Simulation summary

When Ta4CrFe3 (P4/mmm, tetragonal) is calculated with PBEsol, the atomic volume is 13.9 Å³ per atom.